DFT results

Ag1 Pd3 (Pm-3m); PBEsol; lowest optical phonon at the zone centre (negative if imaginary): 146.6 cm⁻¹; electron-phonon coupling constant λ: 0.238; electrons' mean free path at 300 K: 19.22 nm
LiCuSc2S4 (I-42m); LDA; lowest optical phonon at the zone centre (negative if imaginary): 74.06 cm⁻¹; mean electronic relative permittivity: 6.758; long-wavelength refractive index (mean over directions): 2.600